solid Ag2(thd)2(PEt3)2, molecular crystal in the P-1 structure, primitive cell of 2 formula units; rev-vdW-DF2; lowest optical phonon wavenumber at Γ: 17 cm-1
crystalline Mo(tBuC5H4)2H2, molecular crystal in the P-1 structure, primitive cell of 2 formula units; rev-vdW-DF2; lowest optical phonon wavenumber at Γ: 30 cm-1